monoclinic BiTa3O9 (space group P21/m) by G₀W₀@r²SCAN → theoretical lowest direct QP bandgap (G0W0, before subtracting the exciton binding energy) 4.61 eV
rhombohedral Pb3SnTe4 (space group R-3m), temperature: 600, bands: hse06, carriers: holes, doping: 19 by AMSET without the carriers' screening of phonons (r²SCAN's bands fitted to HSE06's, with spin-orbit coupling) → Fröhlich scattering fraction for holes in the impurity-free crystal at 600 K 93 %, intrinsic hole–polar-phonon scattering rate at 600 K 74.6 per ps, σ (p = 10¹⁹ cm⁻³, 600 K, AMSET) 301 S/cm, p-type Seebeck coefficient S (10¹⁹ cm⁻³, 600 K, AMSET) 238 μV K⁻¹
orthorhombic MgHf2N3 (space group Pnma) by r2SCAN → bulk modulus B_0 243 GPa
trigonal Ti4Al2CO (space group P-3m1) by r2SCAN (remark: without scattering by electrons; metallic, and in good metals electrons carry most of the heat; the lattice part leaves out scattering by electrons, so may be too high) → κ_ph,a (300 K, r2SCAN BTE) 28.22 W/mK, component of the lattice thermal conductivity tensor along b at 300 K (DFT-r2SCAN, BTE) 28.22 W/mK, lattice thermal conductivity κ_L in the c direction at 300 K from the phonon BTE with the r2SCAN functional 12.28 W/mK, direction-averaged phonon thermal conductivity of the isotopically pure crystal at 300 K from the Boltzmann transport equation with r2SCAN 24.54 W/mK, highest principal lattice thermal conductivity (LTC) at 300 K from an r2SCAN phonon BTE calculation 28.22 W/mK